Computed values

PBEsol gives tetragonal FeMn2Ni9 (P4/mmm) a density of states within about 0.4 eV of the Fermi level of 0.911 states/eV per atom, a spin polarisation near the Fermi level of -16.69 % and a largest spin moment on one atom of 3.304 μB.
LAK predicts that cubic scandium dodecaboride (-1.5% biaxial strain in the (110) plane) has a density of states within about 0.4 eV of the Fermi level of 0.074 states/eV per atom, an energy relative to the unstrained cell of 6.942 meV/atom and a mean in-plane stress, positive in tension of -9.252 GPa.
PBEsol gives tetragonal Al2GeNi9 (P4/mmm) (+2.25% biaxial strain in the (100) plane) (remark: doubtful) a density of states within about 0.4 eV of the Fermi level of 0.793 states/eV per atom, a spin polarisation near the Fermi level of -19.62 % and a mean in-plane stress, positive in tension of 4.372 GPa.
PBEsol predicts that monoclinic Cr3Mo4N7 (C2/m) has a density of states within about 0.4 eV of the Fermi level of 0.498 states/eV per atom, a spin polarisation near the Fermi level of 14.54 % and a largest spin moment on one atom of 2.528 μB.
r2SCAN+D3(BJ) gives W3MoSe2Te6 (Pm) (-1.5% biaxial strain in the (001) plane) a density of states within about 0.4 eV of the Fermi level of 0.221 states/eV per atom, an energy relative to the unstrained cell of 6.511 meV/atom and a mean in-plane stress, positive in tension of -2.912 GPa.
PBE+D3(BJ) gives trigonal AlBN2 (P3m1) (at 3 GPa) (remark: doubtful) a density of states within about 0.4 eV of the Fermi level of 0.253 states/eV per atom.
LDA predicts that W6C5 (C2/m) has a density of states within about 0.4 eV of the Fermi level of 0.340 states/eV per atom.
optB86b-vdW gives trigonal CGeSi2 (P3m1) (at 4 GPa) a density of states within about 0.4 eV of the Fermi level of 0.283 states/eV per atom.
rev-vdW-DF2 gives monoclinic Ge5Pb3 (Pm) a density of states within about 0.4 eV of the Fermi level of 0.207 states/eV per atom.
LDA predicts that orthorhombic HfO8Ti2W (Pmm2) (+1.5% biaxial strain in the (001) plane) has a density of states within about 0.4 eV of the Fermi level of 0.146 states/eV per atom.
PBEsol predicts that orthorhombic Al4AuCu (Cccm) (+2.4% uniaxial strain along [100]) has a density of states within about 0.4 eV of the Fermi level of 0.358 states/eV per atom, an energy relative to the unstrained cell of 2.751 meV/atom and a uniaxial stress, positive in tension of 2.043 GPa.
WC predicts that tetragonal CoFe7Ni5Pt (P4mm) has a density of states within about 0.4 eV of the Fermi level of 0.939 states/eV per atom, a spin polarisation near the Fermi level of -28.90 % and a largest spin moment on one atom of 2.633 μB.
PW91 gives SnSTe (F-43m) a density of states within about 0.4 eV of the Fermi level of 0.337 states/eV per atom.
vdW-DF-cx predicts that monoclinic S8SnTi2W (C2/m) (+1% uniaxial strain along [001]) has a density of states within about 0.4 eV of the Fermi level of 0.387 states/eV per atom.
PW91 gives trigonal CuInPd2 (P3m1) (remark: doubtful) a density of states within about 0.4 eV of the Fermi level of 0.743 states/eV per atom.
LAK predicts that monoclinic BaO8P2W (C2/m) (remark: doubtful) has a density of states within about 0.4 eV of the Fermi level of 0.467 states/eV per atom.
RPBE predicts that tetragonal CoHf2Mn (P4/mmm) (P4/mmm order with 67% unlike pairs) has a density of states within about 0.4 eV of the Fermi level of 0.789 states/eV per atom.
PBEsol gives orthorhombic MnRu (Amm2) a density of states within about 0.4 eV of the Fermi level of 1.072 states/eV per atom.
PBE+D3(BJ) predicts that hexagonal SSeTa (P63mc) (remark: doubtful) has a density of states within about 0.4 eV of the Fermi level of 0.632 states/eV per atom.
PBE gives orthorhombic AlC3Ta2 (Cmcm) a density of states within about 0.4 eV of the Fermi level of 0.194 states/eV per atom.
PBE+D3(BJ) predicts that TaWSSe3 (Pm) has a density of states within about 0.4 eV of the Fermi level of 0.356 states/eV per atom.
PBEsol predicts that monoclinic Mo3W (C2/m) (Immm order) has a density of states within about 0.4 eV of the Fermi level of 0.607 states/eV per atom and an energy relative to the P2/m order of -2.247 meV/atom.
r2SCAN predicts that hexagonal BNi4Y (P6/mmm) (+2.4% biaxial strain in the (10-10) plane) has a density of states within about 0.4 eV of the Fermi level of 0.580 states/eV per atom, an energy relative to the unstrained cell of 13.47 meV/atom and a mean in-plane stress, positive in tension of 7.086 GPa.
AM05 predicts that monoclinic C3HfN3Ti5 (Cm) (+2.4% biaxial strain in the (100) plane) has a density of states within about 0.4 eV of the Fermi level of 0.323 states/eV per atom.
PBEsol predicts that tetragonal FeMnNi2 (P4/mmm) (-3% biaxial strain in the (001) plane) has a density of states within about 0.4 eV of the Fermi level of 1.020 states/eV per atom, a largest spin moment on one atom of 2.556 μB, an energy relative to the unstrained cell of 19.64 meV/atom and a mean in-plane stress, positive in tension of -9.531 GPa.
SCAN gives orthorhombic GeSiSn (Pmm2) (-0.75% uniaxial strain along [001]) a density of states within about 0.4 eV of the Fermi level of 0.078 states/eV per atom, an energy relative to the unstrained cell of 0.338 meV/atom and a uniaxial stress, positive in tension of -0.611 GPa.
PBE gives monoclinic MoN3NbZr (P21/m) (-1% uniaxial strain along [001]) a density of states within about 0.4 eV of the Fermi level of 0.204 states/eV per atom.
revPBE predicts that trigonal Si5Sn7 (P3m1) (-2% biaxial strain in the (0001) plane) has a density of states within about 0.4 eV of the Fermi level of 0.143 states/eV per atom.
PBEsol predicts that InCuO (Cmme) has a density of states within about 0.4 eV of the Fermi level of 0.168 states/eV per atom.
PBE predicts that Mn3SnAs (R-3m) (remark: not the ground state) has a density of states within about 0.4 eV of the Fermi level of 0.761 states/eV per atom and a largest spin moment on one atom of 2.617 μB.
PBE predicts that rhombohedral AgMo6S8 (R-3) (+0.75% uniaxial strain along [1-100]) (remark: doubtful) has a density of states within about 0.4 eV of the Fermi level of 0.542 states/eV per atom.
PBE gives orthorhombic cobalt monoaluminide (Imma) (remark: doubtful) a density of states within about 0.4 eV of the Fermi level of 0.915 states/eV per atom and a spin polarisation near the Fermi level of -8.76 %.